Simulation summary

With r²SCAN, we obtain for Cu on the Si site at the (112)[1$\bar{1}$0] symmetric tilt grain boundary in C11b MoSi$_{2}$ (substitutional at the most compressed Si site, one solute per 0.82 nm²) (remark: not checked against measurements) a segregation energy from a substitutional site in bulk MoSi2 (negative if bound) of -0.30 eV.